formula  space group  functional  atomic volume [Å³ per atom]
ordered Mg0.2Zn0.8Rh  P4/mmm, #123  r2SCAN  13.6